r2SCAN predicts that Rb2ZnZrSeS3 in Cm has a magnetic moment per atom of 0.00 μ_B/atom. r²SCAN+rVV10 predicts that In2Te5(I) has a magnetic moment per atom of 0.00 μ_B/atom.